According to transition-state theory on r²SCAN+rVV10, the reaction Mo(cht)(CO)3 → Mo(cht)(CO)2* + CO* (Mo(cht)(CO)3 = tricarbonyl(cycloheptatriene)molybdenum) at a full inhibitor layer of 3-hexyne (bound by hexyne → C6H9* + ½ H2; 3.4 per nm²) on clean (110) facet of W (1.48 nm² supercell, gas pressure 10 Pa) (remark: not checked against measurements; a product has no bond to the surface, and might desorb; an unconfirmed saddle; with estimated vibrations) has a log10 of the backward rate constant (s⁻¹) at 250 °C of 11.8.
At the transition-state theory on rev-vdW-DF2//r²SCAN+rVV10 level, the reaction MoO2Cl2 → MoO2Cl* + Cl* at a full inhibitor layer of pyridine (bound by pyridine → C5H4N* + ½ H2; 4.5 per nm²), less one molecule per cell, on clean TiN(100) surface (1.78 nm² supercell, gas pressure 10 Pa) (remark: not checked against measurements; from a constrained structure, not a true saddle; with estimated vibrations) shows a log10 of the backward rate constant (s⁻¹) at 400 °C of 9.7.